formula, symmetry, case, method, remark, result
double perovskite Ba2ScOsO6, -, (111) surface, r2SCAN, -, surface energy per unit area 1.6 J m-2
cubic Ca3AsN, "Pm-3m, cubic", -, r2SCAN+rVV10, -, bulk modulus K 68 GPa
tetragonal Cs3Ca2I2Br5, "I4/mmm, tetragonal", -, r2SCAN, -, shear modulus 8 GPa; E-modulus 20 GPa
Ba6Sc2Ga4O15, P2/c, -, HSE06, -, calculated min. direct gap 5.14 eV
Rb2LiMnH6, P-3m1, (20-21) surface, r2SCAN, may be polar, surface energy per unit area 0.4 J m-2
CaPbAl4O8, Imm2, -, r2SCAN, -, mean atomic volume 13 A^3/atom
Ti4As3, I-43d, (611) surface, PBEsol, -, surface energy per unit area 1.5 J m-2
tetragonal Cs2KMg2F7, "I4/mmm, tetragonal", -, "diffusion Monte Carlo on cohesion (with LDA's fixed nodes, against r2SCAN)", -, change in cohesive energy on going from DFT to diffusion QMC 0.02 eV per atom
orthorhombic BaPtIn2, "Cmcm, orthorhombic", (112) surface, r2SCAN, -, surface energy per unit area 0.7 J m-2
tetragonal Ga2GeTe, "I-42d, tetragonal", -, r2SCAN, -, mean atomic volume 27 A^3/atom
rhombohedral Li4Pt3Si, "R32, rhombohedral", -, r2SCAN, -, shear modulus 39.3 GPa; E-modulus 104 GPa
tetragonal LuNi4As2, "P42/mnm, tetragonal", "(211) surface, non-spin-polarized", r2SCAN, -, electron work function 4.4 eV